Calculated properties

We ran hybrid DFT (HSE06) on a near-interface O vacancy with F incorporated in an amorphous Al₂O₃/bixbyite In₂O₃(001) stack (1.9 angstroms inside the Al₂O₃ (amorphous) from interface 1) (remark: one site in one model; shallow levels aren't counted) and found that its charge state stable throughout the bixbyite In₂O₃ bandgap is 1 e.